Calculated properties

Crystal & Space group & Functional & Volume per atom [Å³ per atom] \\
\hline
Hf2SeZr & #63 & PET-OMat-S (machine-learned potential) & 20.4 \\